First-principles data

At the AM05 level, a Cu_Pd center (4-fold site) in Pd3Te4 [I4_1/amd] (on 1 of 12 sublattice sites) shows an electronic density of states near the Fermi level (within about 0.4 eV) of 0.567 states/eV per atom. According to r²SCAN+rVV10, Be substituting for Sn in 1T-SnSe2 [P-3m1] (1 in 9) has a substitution energy E_sub of 2.23 eV. At the r2SCAN level, ScSbSeTe2 [C2/m] shows an electronic density of states near the Fermi level (within about 0.4 eV) of 0.177 states/eV per atom. At the PET-OMat-S (machine-learned potential) level, open-framework Si (Si24) [Cmcm] shows a G_Hill of 45.24 GPa, a Hill-averaged Young's modulus of 113.0 GPa, a νH of 0.248, a Vickers hardness (empirical model) of 6.832 GPa, a longitudinal sound velocity vl (polycrystalline) of 7.989 km/s and a transverse sound velocity vt of the polycrystalline aggregate of 4.622 km/s. Experimentally, Si (Fd-3m) has a shear modulus of 68.1 GPa (Voigt average of single-crystal constants), a Young's modulus of 160 GPa (300 K, nominal value), a Poisson's ratio of 0.27 (single crystal, in (100) plane), a microindentation hardness of 1150 kgf/mm², or 11.28 GPa, a longitudinal speed of sound of 8.95 km/s (298 K, isotropic average from elastic moduli) and a transverse speed of sound of 5.39 km/s (single crystal). At the vdW-DF3-opt2 level, a neutral He interstitial in LaRu2In2B [P4/mmm] (24-atom cell) shows an electronic density of states near the Fermi level (within about 0.4 eV) of 0.443 states/eV per atom. According to HSE06, a neutral Ge_Tl center in Cl6GeMnTl2 [R-3] (30 atoms/cell) (remark: not the ground state; doubtful) has a computed maximum bandgap in the neighbourhood of the Fermi energy of 1.352 eV. According to WC, a neutral V_Ru center in Ni6RuZn [P4/mmm] (32 atoms/cell) has an electronic density of states near the Fermi level (within about 0.4 eV) of 1.386 states/eV per atom, a near-EF spin polarization of -11.23 %, a total magnetization of the cell of 6.301 μ_B and a largest local magnetic moment (spin contribution) of 0.421 μ_B. At the PET-OMAD-S (machine-learned potential) level, CuIn3La3Rh2 [P-62m] shows a heat of formation of -0.66 eV per atom.